DFT results

compound & system & method & remark & result \\
\hline
hexagonal MoSi2 & H_i center & hybrid DFT (HSE06) & this method missed its lab check & highest stable charge 1 e; lowest stable charge 0.00 e \\
amorphous multicomponent oxide with In, Ga and Zn cations in a mole ratio of 1:2:1 & O atom (bonded to 1 In and 2 Zn; to 2 In and 1 Zn without the defect; 3.48 Å from the defect) at an O vacancy holding one H (charge -1; as H on metal; the missing O was bonded to 1 Ga and 3 Zn; nearest metals Zn at 1.7 Å, Zn at 1.8 Å, Zn at 2.3 Å, Ga at 2.8 Å and In at 3.5 Å) & HSE06 on r2SCAN geometries & such values missed their lab check; a learned potential made the glass; metals trap two of the electrons, and in HSE06 such forms are almost never as stable as charge +1 & quadrupole coupling C_Q of ¹⁷O 5.90 MHz \\